reaction Ru(cyclo[CH2CHCHCHCHCH])(PhEt)* → Ru(PhEt)* + cyclo[CH2CHCHCHCHCH]* on Ru(10-15), PhEt: ethylbenzene; harmonic transition-state theory on r²SCAN+rVV10//rev-vdW-DF2 (remark: the same calculation in rev-vdW-DF2 missed its lab check on barriers; an adsorbate's ring lies on the surface, and has nearly left its metal); log10 of the forward rate constant in s⁻¹ (200 °C) 9.0; log10 of the forward rate constant in s⁻¹ (300 °C) 9.6; log10 of the forward rate constant in s⁻¹ (400 °C) 10.1; log10 of the backward rate constant in s⁻¹ (300 °C, per site at unit coverages) 1.6